Calculated properties

At the DFT-PBEsol level, Cd5SSeTe3 (No. 160) shows a shear modulus (Hill average) of 14.51 GPa, a Young's modulus (Hill average) of 39.38 GPa, an elastic constant C11 of 69.19 GPa, an elastic constant C12 of 35.20 GPa, an elastic constant C13 of 32.19 GPa and an elastic constant C33 of 75.16 GPa.
At the DFT-HSE06 level, a neutral Ge vacancy (site 6 of 8) in SnGe4 (Cm) (30-atom cell) shows a density of states within about 0.4 eV of the Fermi level of 0.153 states/eV per atom.
At the r2SCAN+rVV10 level, a neutral O interstitial in V3Cr5 (P4/mmm) (32-atom cell, Cr-rich) shows a defect formation energy of -1.41 eV.
At the DD-r2SCANH level, InGa3P3As (Amm2) shows a calculated widest gap near the Fermi level of 1.825 eV and a calculated gap between filled and empty levels of 1.825 eV.
According to DFT-PBEsol, a (110)-cut slab of TiV5 (film thickness ~14 Å, {211}-oriented with respect to the parent cubic axes, Cr in place of the outermost V) has a mean distance to the nearest neighbour of 2.375 Å, a height between the outermost atoms of 12.57 Å and a distance from a replaced site to the nearest atom of the rest of the film of 2.145 Å.
At the DD-r2SCANH level, Al3InBr12 (No. 5) shows a calculated band gap of 5.34 eV.
According to DFT-r2SCAN, the point defect Hf_Ta in Ba2CoTaO6 (No. 225) (substitution level 1/4) (remark: doubtful) has a substitution energy of 0.36 eV.
At the HISS level, the (1 0 0) face of CaMnSb2 (No. 129) (d_slab = 6.4 Å) (remark: not the ground state) shows a calculated band gap of 0.00 eV.